DFT results

MgHfO3 in R-3; HSE06; calculated least direct gap: 6.80 eV; calculated band gap with spin-orbit coupling: 6.75 eV; density: 7.25 g/cm³; energy above competing phases: 55 meV/atom